Task: estimate the r2SCAN result for an additional O atom in a-W4N (mean of the per-cell values) (remark: not checked against measurements; a site's energy may be too low, if the glass itself settled; a most stable site has a host atom moved to another place, and a lower one may have been missed; the glass itself settled at a site, which makes this unsure; a cell of the glass isn't fully settled; the search's rougher settings may have chosen the wrong site or path; a learned potential made the glass).
Answer: zero-point correction to the solution energy at the most stable site (from triplet O2 gas) 0.04 eV

Q: What does r2SCAN give for an additional He atom in a-TiN (mean of the per-cell values) (remark: not checked against measurements; a learned potential made the glass)?
A: The zero-point correction to the solution energy at the most stable site (from He gas) is 0.07 eV, the zero-point correction to the activation energy of permeation (from He gas) is 0.08 eV and the quantum zero-point correction to the diffusion activation energy is 0.01 eV.